Calculated properties

Si-Si bond cleavage in SiH$_{2}$(OH)-SiH$_{2}$OH (a cluster model of silicon) by OH⁻ in aqueous solution, 3 further explicit waters, etchant at 1 mol/L, associative path by ωB97M-V/SMD//B3LYP-D4 (remark: this method missed its lab check) -> relative Gibbs energy of the post-reaction complex (25 °C, separated reactants as zero) -144.9 kJ/mol
TiCp2Me2 adsorbed on hydroxylated α-Al2O3(0001), with 15.3 bridging OH per nm², coverage 0.73 per nm², intact by r2SCAN+rVV10 (remark: not checked against measurements) -> adsorption energy (negative if bound) -0.86 eV
2H-Se$_{2}$W (P6$_{3}$/mmc, no. 194), phosphorus–hydrogen complex (P$_{Se}$–H$_{i}$), 2H polytype, at the measured lattice, charge 0, atom: W with 1 P at 2.38 Å and 5 Se at 2.52 to 2.54 Å, 2.4 Å from the defect by PBEsol ΔSCF on r2SCAN geometries (remark: such values missed their lab check, which had only other elements) -> ΔE$_{B}$(W 4f) relative to the perfect crystal -0.13 eV
NH$_{2}$(ads) on δ-Ni$_{2}$Si(100), Ni termination, axes chosen so that b < a < c, 1.05 nm² cell by optB88-vdW//rev-vdW-DF2 (remark: not checked against measurements; the surface itself rearranges; at best metastable in rev-vdW-DF2; a forced packing, past saturation) -> adsorbate formation energy averaged over the layer, 15.3 nm⁻², with chemical potentials set by NH$_{3}$(g) and H$_{2}$(g) 0.36 eV
Mo(110) surface with a 1/2 ML (2×1) oxygen overlayer in threefold sites, surface Mo atom (bonded to O and 10 Mo, and to Zn of the adsorbate; 1.2 Å below the adsorbate-free surface's top heavy atom) beside intact adsorbed ZnEt2, coverage 0.89 per nm² by r2SCAN on r2SCAN+rVV10 geometries (remark: at best metastable, as a reacted form is lower) -> ground-state Bader charge of Mo 0.31 e, final-state Bader charge of Mo, including the core-hole charge -0.14 e
Nb3Br8 (R-3m) by optB88-vdW//rev-vdW-DF2 (remark: open d shells are described poorly without a U; only collinear orders in a small cell were searched) -> M$_{tot}$ per f.u. 0.00 μB, largest atomic magnetic moment 0.12 μB
ClF$_{3}$ adsorbed on Ir(111)-(2×2)-O with 0.25 ML O in fcc hollows, coverage 0.98 per nm², intact by rev-vdW-DF2 (remark: partly dissociated, with a bond stretched by over 18%; at best metastable, as a reacted form is lower in r2SCAN+rVV10) -> shortest F_ads–Ir_surf bond distance 2.07 Å
NNb$_{2}$ (P$\bar{3}$1m, no. 162), diffusion of interstitial hydrogen, no tunneling, in the fastest direction, within the (001) plane, under 1 bar of H2, as if the solution stayed dilute and no compound formed by r2SCAN+rVV10 + harmonic transition-state theory on rescaled r2SCAN geometries and vibrations (remark: not checked against measurements; reaching this path from the most stable site may cost more) -> log₁₀ of the permeability Φ (atoms m⁻¹ s⁻¹) at 100 °C 12.3, log₁₀ of the permeability Φ (atoms m⁻¹ s⁻¹) at 400 °C 15.2, log₁₀ of the permeability Φ (atoms m⁻¹ s⁻¹) at 800 °C 16.5